Simulation summary

| Compound | Symmetry | Case | Method | Remark | Result |
|---|---|---|---|---|---|
| monoclinic gallium oxide | - | technetium at the gallium position, at the Ga site with 6 O neighbors (average distance 2.00 Å), spin moment 1 μB in the +3 charge state and 2 μB in the +2 charge state, with the +3 charge state in a metastable structure | HISS | such values missed their lab check | lattice relaxation energy in charge state +3, starting from the relaxed structure of charge state +2 1.02 eV; Huang–Rhys S of the final charge state +3 after a vertical transition at the geometry of charge state +2 28; effective phonon energy at charge +3, +3/+2 configuration coordinate 30 meV; lattice relaxation energy in charge state +2, starting from the relaxed structure of charge state +3 1.16 eV; Huang–Rhys S of the final charge state +2 after a vertical transition at the geometry of charge state +3 31; effective phonon energy at charge +2, +3/+2 configuration coordinate 31 meV |
| reaction Me-amd* → CH3CNCH3* + CH3N* on Ru/Si-terminated CsCl-type RuSi(110) | - | Me-amd: N,N'-dimethylacetamidinate | harmonic transition-state theory on r2SCAN+rVV10//rev-vdW-DF2 | the same calculation in rev-vdW-DF2 missed its lab check on barriers | log10 k$_{fwd}$ (s⁻¹) at 200 °C -0.4; log10 k$_{fwd}$ (s⁻¹) at 300 °C 1.8; log10 k$_{fwd}$ (s⁻¹) at 400 °C 3.4; 300 °C reverse rate constant per site at unit coverages, log10(k/s⁻¹) 0.6 |
| GeSi3 | P-4m2 | Co on Ge's site, an ordered alloy, with the pure elements as reservoirs | HSE06 | a hybrid suits this metal reservoir poorly; not checked against measurements | energy of defect formation with the Fermi level at the gap centre 1.94 eV; equilibrium charge state for a mid-gap Fermi level 0.00 e; formation energy (charge 0, Fermi level at VBM) 1.94 eV; formation energy (charge -1, Fermi level at VBM) 2.42 eV |
| Ru(0001) (bare) versus SiOCH, represented by methylated amorphous SiO$_{2}$ with 2.8 Si–CH$_{3}$ and 1.4 OH per nm² | - | initial uptake of RuO4 after the inhibitor butyl(dimethylamino)dimethylsilane (100 Pa; a full layer wherever it stays), precursor gas at 10 Pa | transition-state theory on optB88-vdW//r2SCAN+rVV10 (no better than guessing on published processes) | r2SCAN+rVV10 missed its lab check on sticking probabilities; first steps on ideal surfaces, not a film's selectivity; one patch of a glass that a learned potential made; the slab may have a lower form; this approach missed its lab check on selectivity; uptake on Ru(0001) may be too high; uptake on SiOCH may be too low | orders of magnitude by which uptake on Ru(0001) is faster than on SiOCH at 150 °C 8.9; orders of magnitude by which uptake on Ru(0001) is faster than on SiOCH at 250 °C 7.9 |
| SiO$_{2}$ (amorphous, ordinary density, from bond switching) | - | reaction Si-O + HF → Si-F + H-O of one molecule with one Si-O bond, transition state for attack on a representative 1.61 Å Si–O bond, attacked Si coordinated by 4 O, leaving O by 2 Si at 141° to that bond | r2SCAN+rVV10 | the glass is a bond-switching model; the highest of 2 saddles | QTAIM charge of the attacked Si center 3.27 e; Bader charge of the leaving oxygen -1.56 e; Bader charge on the F atom of the molecule -0.82 e; q$_{Bader}$(transferred H) 0.70 e |
| (0001)-oriented α-Al$_{2}$O$_{3}$ with its surface hydroxylated to 15.3 bridging OH per nm² | - | Ge atom (bonded to 2 H, and to O of the surface) of intact adsorbed GeH2, adsorption density 0.73 nm⁻² | r2SCAN ΔSCF on r2SCAN+rVV10 geometries | not checked against measurements; a 3p hole stands in for the 3d one | Ge 3d5/2 binding energy shift relative to Ge bonded to 2 H in gas-phase GeH$_{2}$ -3.53 eV; initial-state term of ΔE$_{B}$(Ge 3d5/2) relative to Ge attached to 2 H in GeH$_{2}$ gas -1.74 eV; screening contribution to the Ge 3d5/2 binding energy shift with respect to Ge bound to 2 H atoms in gaseous GeH$_{2}$ -1.79 eV |
| gas-phase protolysis MoOCl4 + (CH3)2NNH2 → MoO(CH3N(CH3)NH)Cl3 + HCl | - | - | PBE0-D3(BJ)//ωB97X-D3(BJ) | the same calculation in ωB97M-V missed its lab check on transition metals' reaction enthalpies | ΔH$_{r}$(T = 298 K) -64.9 kJ/mol |
| dissociation of adsorbed CH$_{2}$CCHCCH$_{2}$ into CH$_{2}$CCHCCH* and H* on Al-terminated θ-CuAl$_{2}$(001) | - | - | r2SCAN+rVV10//rev-vdW-DF2 | not checked against measurements | ΔE of reaction with adsorbates at infinite separation 0.72 eV |
| SiH$_{4}$/Cu(111) adsorption system | - | - | RPBE//rev-vdW-DF2 | the same calculation in rev-vdW-DF2 missed its lab check | energy of adsorption (negative = exothermic) 0.36 eV |
| amorphous In-Zn-O with In:Zn = 1:5 | - | Zn atom (bonded to 4 O; 3.91 Å from the defect) at an O vacancy holding one H (charge -1; as H on metal; the missing O was bonded to 3 In; nearest metals In at 2.1 Å, In at 2.1 Å, In at 2.3 Å, In at 3.5 Å and Zn at 3.5 Å) | r2SCAN | such values missed their lab check; a learned potential made the glass; it may ionize in a larger cell; metals trap two of the electrons, and in HSE06 such forms are almost never as stable as charge +1 | nuclear quadrupole coupling constant C_Q of ⁶⁷Zn -18.2 MHz; asymmetry parameter η of the electric field gradient tensor 0.60 |
| gaseous TeOF4 | - | name: tetrafluorooxotellurium | ωB97M-V//ωB97X-D3(BJ) | - | cation energy change on optimisation from the neutral molecule's geometry -0.85 eV; anion energy change on optimisation from the neutral molecule's geometry -1.47 eV |
| OSG network (SiCOH) of composition Si$_{30}$C$_{10}$O$_{55}$H$_{30}$ with a third as many CH3 groups as silicon atoms | - | reaction Si-CH3 + HF → Si-F + CH4 of one molecule with one Si-CH3 bond, for the bond with the lowest-lying transition state identified | r2SCAN on r2SCAN+rVV10 geometries | barely checked against measurements; the glass is a bond-switching model; probably about 0.2 eV too low, to judge by coupled cluster on molecules | barrier height from the molecule's lowest-energy configuration adjacent to the bond 1.65 eV |